compound & system & method & remark & IR intensity per cell from the dynamic dipole normal to the surface [km/mol] \\
\hline
(101)-oriented α-cristobalite SiO2 with 2.4 O–TMS and 2.4 OH surface groups per 100 Å² & band of the antisymmetric C-H stretch of CH3 bonded to Si (4 modes per cell) at the reacting site before the step O-H* + SiMe3(NMe2) → O-SiMe3* + HNMe2, A_cell = 1.6 nm² & r2SCAN+rVV10 & not checked against measurements; one of several forms of this termination & 7.8 \\